At the GW (G0W0@r2SCAN) level, full-Heusler Ba2AuSb shows a calculated Eg (direct) of 1.526 eV.

At the vdW-DF-cx level, the sodium yttrium ruthenium hydride NaYRuH6 [F-43m] (under biaxial strain of -0.8% in the (111) plane) shows a calculated Eg (direct) of 2.561 eV.